First-principles data

According to r²SCAN+rVV10, Tl2SeO3 (space group C2/m) has an E_form of -0.92 eV/atom.

At the DFT (r2SCAN) level, Ce3GaAlSi4 (space group Amm2) shows an E_form of -0.70 eV/atom.